DFT results

Formula & Symmetry & Theory & Result \\
\hline
rhombohedral KFrI$_2$ & No. 166 & PET-MAD-S 1.6+D3(BJ) (machine-learned potential) & frequency of the lowest Γ-point optical mode (negative values denote imaginary frequencies) 35.10 cm⁻¹ \\
rhombohedral Cd$_3$Ba$_2$Ge & No. 166 & HSE06 & calculated bandgap 0.00 eV \\